DFT results

Mn5SiB2 (I4/mcm), dilute solid solution of gold by DFT (r2SCAN) (remark: it replaces Si) -> ΔH_soln (at solute saturation) 2.88 eV, relaxation volume ΔV_rel 16.0 Å³ per solute atom, solute magnetic moment 0.2 Bohr magnetons
rock-salt VN (Fm-3m), dilute F solute on N's site by DFT (r2SCAN) -> ΔH_soln (at solute saturation) 1.02 eV, relaxation volume ΔV_rel 4.4 Å³ per solute atom
Zr5Te4 (I4/m), dilute Zn solute by DFT (r2SCAN) (remark: it replaces Zr) -> ΔH_soln (at solute saturation) 1.17 eV, relaxation volume ΔV_rel -7.7 Å³ per solute atom
D03 Ta3W (Fm-3m), dilute Cu solute by DFT (r2SCAN) (remark: it replaces Ta) -> ΔH_soln (at solute saturation) 0.65 eV, relaxation volume ΔV_rel -4.9 Å³ per solute atom, E_bind of the solute with its most strongly bound neighboring vacancy 0.49 eV